Calculated properties

r²SCAN predicts that CdI2-type zirconium diselenide has a mass per unit volume of 5.13 g/cc, an E_compound − E_competing phases of -145 meV/atom and an atomization energy per atom of 5.16 eV/atom. As measured, ZrSe2 (P-3m1) has a density of 5.48 g/cm³ (hexagonal) and a cohesive energy of 5.09 eV per atom (heats of formation).
PBE gives NaMnTiI7 in P63mc a mass per unit volume of 2.89 g/cc, an E_compound − E_competing phases of 81 meV/atom and an atomization energy per atom of 2.64 eV/atom.
r²SCAN predicts that Ac1 Li1 Se2 in R3̄m, No. 166 has a mass per unit volume of 5.78 g/cc, an E_compound − E_competing phases of 76 meV/atom and an atomization energy per atom of 4.49 eV/atom.
r²SCAN+rVV10 gives Cs1 Lu1 S2 in R3̄m, No. 166 a mass per unit volume of 5.63 g/cc, an E_compound − E_competing phases of -87 meV/atom and an atomization energy per atom of 4.98 eV/atom.
r²SCAN gives Cd1 Mg1 O6 Pb2 in R3, No. 146 a mass per unit volume of 8.25 g/cc, an E_compound − E_competing phases of 16 meV/atom and an atomization energy per atom of 3.99 eV/atom.
r²SCAN+rVV10 gives Ge2 Mg1 O6 Pb1 in C2/m, No. 12 a mass per unit volume of 6.03 g/cc, an E_compound − E_competing phases of 77 meV/atom and an atomization energy per atom of 4.98 eV/atom.
PBE predicts that B3 Mo1 Y1 in Cmcm, No. 63 has a mass per unit volume of 6.44 g/cc, an E_compound − E_competing phases of 171 meV/atom, an atomization energy per atom of 6.30 eV/atom and a density of states at the Fermi energy of 0.26 per eV per atom.
r²SCAN predicts that Na2 O4 Sc1 Y1 in I4̄m2, No. 119 has a mass per unit volume of 4.09 g/cc, an E_compound − E_competing phases of 55 meV/atom and an atomization energy per atom of 5.74 eV/atom.
PBE gives Co1 Re1 in Pmma, No. 51 a mass per unit volume of 16.23 g/cc, an E_compound − E_competing phases of -32 meV/atom, an atomization energy per atom of 6.51 eV/atom and a density of states at the Fermi energy of 0.86 per eV per atom.
r²SCAN predicts that Rh2 Sc1 Si1 in Fm3̄m, No. 225 has a mass per unit volume of 8.07 g/cc, an E_compound − E_competing phases of 94 meV/atom, an atomization energy per atom of 5.87 eV/atom and a density of states at the Fermi energy of 0.50 per eV per atom.
PBE predicts that Rb2LiBaCl5 in I4/mcm has a mass per unit volume of 3.18 g/cc, an E_compound − E_competing phases of 52 meV/atom and an atomization energy per atom of 3.48 eV/atom.
r²SCAN gives Fe1 La1 Mn1 S4 in I222, No. 23 a mass per unit volume of 4.07 g/cc and an atomization energy per atom of 4.76 eV/atom.
r²SCAN+rVV10 predicts that sodium cuprate(III) (NaCuO₂) in C2/m, No. 12 has a mass per unit volume of 4.43 g/cc and an atomization energy per atom of 3.93 eV/atom.
r²SCAN predicts that Ca2 Ge2 Ni3 Si2 in Cmcm, No. 63 has a mass per unit volume of 5.10 g/cc, an E_compound − E_competing phases of 21 meV/atom, an atomization energy per atom of 4.51 eV/atom and a density of states at the Fermi energy of 0.48 per eV per atom.
r²SCAN+rVV10 gives I6 Rb2 Re1 in I4/m, No. 87 a mass per unit volume of 5.22 g/cc, an E_compound − E_competing phases of -26 meV/atom and an atomization energy per atom of 2.87 eV/atom.
r²SCAN gives Cd1 K1 Na1 Te2 in P3m1, No. 156 a mass per unit volume of 4.14 g/cc, an E_compound − E_competing phases of 18 meV/atom and an atomization energy per atom of 2.47 eV/atom.
r²SCAN predicts that Fe2 Ge2 Mn1 in Pmma, No. 51 has a mass per unit volume of 7.36 g/cc, an atomization energy per atom of 4.11 eV/atom and a density of states at the Fermi energy of 0.446 per eV per atom.
r²SCAN+U predicts that MgNiSi2O6 in C2/c has a mass per unit volume of 3.89 g/cc and an E_compound − E_competing phases of 14 meV/atom.
r²SCAN+U predicts that brownmillerite Sr₂CoGaO₅ in Pnma, No. 62 has a mass per unit volume of 5.28 g/cc and an E_compound − E_competing phases of 3 meV/atom.
r²SCAN+rVV10 predicts that magnesium borohydride (Mg(BH₄)₂) in P3̄m1, No. 164 has a mass per unit volume of 0.91 g/cc, an E_compound − E_competing phases of 111 meV/atom and an atomization energy per atom of 3.15 eV/atom. In experiments on Mg(BH4)2 (γ, Ia-3d), the density is 0.5431 g/cm³.
r²SCAN predicts that Ni2 O6 Te1 in P3̄1m, No. 162 has a mass per unit volume of 6.51 g/cc, an E_compound − E_competing phases of 92 meV/atom, an atomization energy per atom of 4.14 eV/atom and a density of states at the Fermi energy of 0.27 per eV per atom.
PBE predicts that magnesium pyrosulfate (MgS₂O₇) in P1̄, No. 2 has a mass per unit volume of 2.34 g/cc, an E_compound − E_competing phases of -71 meV/atom and an atomization energy per atom of 4.59 eV/atom.
r²SCAN gives Cu2Cr2O7Cl2 in C2/m a mass per unit volume of 2.88 g/cc, an E_compound − E_competing phases of 35 meV/atom and an atomization energy per atom of 4.18 eV/atom.
r²SCAN predicts that Ba1 Rh2 Sb2 in I4/mmm, No. 139 (no spin) has a mass per unit volume of 7.80 g/cc, an atomization energy per atom of 4.37 eV/atom and a density of states at the Fermi energy of 0.75 per eV per atom.
r²SCAN gives Co2 Sc1 Sn1 in Fm3̄m, No. 225 a mass per unit volume of 7.78 g/cc, an E_compound − E_competing phases of -27 meV/atom, an atomization energy per atom of 4.55 eV/atom and a density of states at the Fermi energy of 0.26 per eV per atom.
r²SCAN gives Fe3Ge in I4/mmm a mass per unit volume of 8.18 g/cc, an E_compound − E_competing phases of 48 meV/atom, an atomization energy per atom of 4.50 eV/atom and a density of states at the Fermi energy of 0.57 per eV per atom.
PBE gives Ge1 Hf2 Ir1 in Pmmn, No. 59 a mass per unit volume of 13.88 g/cc, an atomization energy per atom of 6.79 eV/atom and a density of states at the Fermi energy of 0.57 per eV per atom.
PBE gives Mg(OH)Cl in P63mc (no spin) a mass per unit volume of 2.24 g/cc and an atomization energy per atom of 3.89 eV/atom.
r²SCAN+rVV10 predicts that Ag2 Se4 W1 in I4̄2m, No. 121 has a mass per unit volume of 6.38 g/cc, an E_compound − E_competing phases of 94 meV/atom and an atomization energy per atom of 3.88 eV/atom.
r²SCAN gives Ca1 O3 Re1 in P2₁/m, No. 11 a mass per unit volume of 8.12 g/cc, an E_compound − E_competing phases of 48 meV/atom and an atomization energy per atom of 5.92 eV/atom.
r²SCAN+D4 predicts that bismuth dioxide (BiO₂) in I4₁/a, No. 88 has a mass per unit volume of 9.47 g/cc and an E_compound − E_competing phases of 67 meV/atom.
r²SCAN gives Al1 Be4 Pt1 in F4̄3m, No. 216 a mass per unit volume of 7.24 g/cc, an E_compound − E_competing phases of 14 meV/atom, an atomization energy per atom of 4.55 eV/atom and a density of states at the Fermi energy of 0.17 per eV per atom.